At the r2SCAN level, a neutral Mo-on-Ni antisite defect in MoNiCu [P-6m2, #187] (36-atom host supercell, chemical potentials taken from the elemental phases) (remark: doubtful) shows an energy of formation of 1.8 eV.
At the SevenNet-l3i5 (machine-learned potential) level, a neutral C-on-N antisite defect (site 3 of 3) in Ta$_4$Nb$_4$CN$_3$ [P3m1, #156] (48-atom host supercell, chemical potentials taken from the elemental phases) shows an energy of formation of 0.8 eV.
According to PBEsol, a neutral missing Cu atom (11-fold site) in Cu$_7$Zn$_2$ [P-62m, #189] (Zn-rich environment, 27 atoms per supercell) has an energy of formation of 1.0 eV.
At the HSE06 level, a neutral missing Al atom (next to 5 Al, 8 Cu and 1 Ti) in TiCu$_7$Al$_5$ [C2, #5] (26-atom host supercell, chemical potentials taken from the elemental phases) (remark: doubtful: it includes the strain energy of another functional's geometry) shows an energy of formation of 2.3 eV.
At the HSE06 level, a neutral Zn-on-Al antisite in LaZnAl [C2/m] (24-atom cell, from the pure elements) (remark: doubtful: it includes the strain energy of another functional's geometry) shows an energy of formation of 0.3 eV.
According to LDA, a neutral missing Ga atom (site 3 of 5) in Ga$_5$N$_2$P$_2$Sb [Cm, #8] (30-atom host supercell, chemical potentials taken from the elemental phases) (remark: doubtful: it includes the strain energy of another functional's geometry) has an energy of formation of 2.7 eV.
According to MACE-MPA-0 (machine-learned potential), a neutral missing Ge atom in a sheet of SrGe$_2$As$_2$ (35-atom host supercell, chemical potentials taken from the elemental phases) has an energy of formation of 0.2 eV.
At the PBEsol level, a neutral Ta vacancy (next to 8 Ta) in Ta5Rh [Cmmm] (36-atom cell, Ta-rich) shows an energy of formation of 3.0 eV.
At the r2SCAN level, a neutral Ni-on-Mg antisite (site 1 of 3) in Mg5Ni3O8 [R-3m] (32-atom cell, from the pure elements) (remark: doubtful: two programs disagree under PBEsol) shows an energy of formation of 3.7 eV.
At the LDA level, a neutral Cu-on-Sc antisite defect in Mg$_2$ScCu [P4mm, #99] (32-atom host supercell, chemical potentials taken from the elemental phases) (remark: doubtful: it includes the strain energy of another functional's geometry) shows an energy of formation of 1.2 eV.
According to PBEsol, neutral H at an interstitial site in MoCr$_4$Pt [F-43m, #216] (24-atom host supercell, chemical potentials taken from the elemental phases) has an energy of formation of 0.3 eV.
At the PET-OMAD-S (machine-learned potential) level, a neutral Ag vacancy (site 4 of 5) in Ag5In3 [P3m1] (32-atom cell, Ag-rich) shows an energy of formation of 0.7 eV.
According to r2SCAN, neutral H at an interstitial site in AlSi$_2$O$_6$ [C222, #21] (36-atom host supercell, chemical potentials taken from the elemental phases) has an energy of formation of -1.6 eV.
At the PET-OMat-S (machine-learned potential) level, a neutral Ge-on-Pd antisite defect in CaCoPdGe$_2$ [I-4m2, #119] (25-atom host supercell, chemical potentials taken from the elemental phases) shows an energy of formation of 1.6 eV.
According to HSE06, a neutral Ba self-interstitial in Ba$_2$Rh [P4$_2$/mnm, #136] (Ba-rich environment, 24 atoms per supercell) (remark: doubtful: it includes the strain energy of another functional's geometry) has an energy of formation of 0.8 eV.
According to r2SCAN+D3(BJ)-ATM, a neutral Pt-on-Se antisite (site 2 of 3) in Pt5S5Se3Te2 [P3m1] (45-atom cell, from the pure elements) has an energy of formation of 1.1 eV.
According to LDA, a neutral missing C atom in Sc$_3$C$_2$Sb [P6$_3$/mmc, #194] (36-atom host supercell, chemical potentials taken from the elemental phases) (remark: doubtful: it includes the strain energy of another functional's geometry) has an energy of formation of -0.1 eV.
According to PET-OMat-S (machine-learned potential), a neutral missing Ta atom (site 1 of 2) in Ta$_2$NbWC$_2$ [P3m1, #156] (24-atom host supercell, chemical potentials taken from the elemental phases) has an energy of formation of 4.5 eV.
According to r2SCAN, a neutral Fe-on-Ge antisite defect (site 2 of 3) in Fe$_{11}$Ge$_5$ [Pm-3m, #221] (Ge-rich environment, 32 atoms per supercell) has an energy of formation of 0.0 eV.
According to r2SCAN, a neutral Pd-on-Sc antisite defect in ScPtPdZn [I-4m2, #119] (32-atom host supercell, chemical potentials taken from the elemental phases) has an energy of formation of 1.6 eV.
According to r2SCAN+D3(BJ)+SOC, a neutral In-on-Sc antisite defect in Sc$_2$Ru$_3$In [Cmmm, #65] (24-atom host supercell, chemical potentials taken from the elemental phases) (remark: doubtful: it includes the strain energy of another functional's geometry) has an energy of formation of 1.1 eV.
At the HSE06 level, a neutral missing Rh atom in YRuRh$_2$C [P4/mmm, #123] (30-atom host supercell, chemical potentials taken from the elemental phases) (remark: doubtful: it includes the strain energy of another functional's geometry) shows an energy of formation of 1.4 eV.
At the r2SCAN level, a neutral missing Bi atom (site 1 of 4) in CaLa$_2$Bi$_9$ [P4/mmm, #123] (24-atom host supercell, chemical potentials taken from the elemental phases) shows an energy of formation of 0.2 eV.
At the PBEsol level, a neutral Ga vacancy (site 2 of 2) in InGa6N7 [R3] (28-atom cell, from the pure elements) shows an energy of formation of 7.5 eV.